Computed values

Task: estimate the r²SCAN result for Mn3FePt12 (P4/mmm).
Answer: states at Fermi level with spin-orbit coupling 0.73 per eV per atom and cohesive energy with spin-orbit coupling 5.19 eV/atom

Q: What does r²SCAN give for YHf3Pd12 (P4/mmm, No. 123)?
A: The states at Fermi level with spin-orbit coupling is 0.09 per eV per atom.

Q: What does r²SCAN+rVV10 give for Y6PtAs2Te3 (C2/m, No. 12)?
A: The states at Fermi level with spin-orbit coupling is 0.48 per eV per atom.

Q: What does r²SCAN give for La3IrAl3Ge2 (P-62m, No. 189)?
A: The states at Fermi level with spin-orbit coupling is 0.27 per eV per atom.

Q: What does r²SCAN give for Ta2NbSe4 (C2/m, No. 12)?
A: The states at Fermi level with spin-orbit coupling is 0.38 per eV per atom.

Q: What does r²SCAN give for Mn3RuIr12 (P4/mmm, No. 123)?
A: The states at Fermi level with spin-orbit coupling is 0.81 per eV per atom and the cohesive energy with spin-orbit coupling is 5.98 eV/atom.

Q: What does r²SCAN give for Ba2Au5Si2 (P4/mmm)?
A: The states at Fermi level with spin-orbit coupling is 0.32 per eV per atom.

Task: estimate the r²SCAN result for Pb2MgIrO6 (P21/c, No. 14).
Answer: states at Fermi level with spin-orbit coupling 0.11 per eV per atom

Q: What does r²SCAN give for Sr3LaAl3TaO12 (Amm2, No. 38)?
A: The states at Fermi level with spin-orbit coupling is 0.26 per eV per atom.

Task: estimate the r²SCAN result for YRuSn (P4/nmm, No. 129).
Answer: states at Fermi level with spin-orbit coupling 0.65 per eV per atom

Task: estimate the r²SCAN result for Sc4Au3Sn (R-3m, No. 166).
Answer: states at Fermi level with spin-orbit coupling 0.53 per eV per atom

Q: What does r²SCAN give for La2Pd2GeBi (P-6m2, No. 187)?
A: The states at Fermi level with spin-orbit coupling is 0.57 per eV per atom.

Q: What does r²SCAN+rVV10 give for La2In3SnTe6 (C2/m)?
A: The states at Fermi level with spin-orbit coupling is 0.38 per eV per atom.

Q: What does r²SCAN give for CaMg4Sn2 (P42/mnm, No. 136)?
A: The states at Fermi level with spin-orbit coupling is 0.36 per eV per atom.

Task: estimate the r²SCAN result for LaAu (Cmcm, No. 63).
Answer: states at Fermi level with spin-orbit coupling 0.63 per eV per atom

Q: What does r²SCAN give for Pt6In2H (Fm-3m)?
A: The states at Fermi level with spin-orbit coupling is 0.40 per eV per atom.

Task: estimate the r²SCAN result for AgInGaBi (F-43m).
Answer: states at Fermi level with spin-orbit coupling 0.17 per eV per atom

Task: estimate the r²SCAN result for MnPd4PtAs (P4/mmm, No. 123).
Answer: states at Fermi level with spin-orbit coupling 0.28 per eV per atom

Q: What does r²SCAN give for SrMg3Pt (P21/m)?
A: The states at Fermi level with spin-orbit coupling is 0.42 per eV per atom.

Q: What does r²SCAN+rVV10 give for Cs3Y2HfS6 (C2/m, No. 12)?
A: The states at Fermi level with spin-orbit coupling is 0.31 per eV per atom.

Q: What does r²SCAN give for Hf3Co8Zn (R3m)?
A: The states at Fermi level with spin-orbit coupling is 0.96 per eV per atom and the cohesive energy with spin-orbit coupling is 4.95 eV/atom.

Task: estimate the r²SCAN result for Lu2Os2Si2C (C2/m, No. 12).
Answer: states at Fermi level with spin-orbit coupling 0.25 per eV per atom and cohesive energy with spin-orbit coupling 6.59 eV/atom

Task: estimate the r²SCAN+U+rVV10 result for Cu2AuCl6 (C2/c).
Answer: states at Fermi level with spin-orbit coupling 0.61 per eV per atom

Q: What does r²SCAN give for Ta4Nb3 (R-3m)?
A: The states at Fermi level with spin-orbit coupling is 1.28 per eV per atom and the cohesive energy with spin-orbit coupling is 7.02 eV/atom.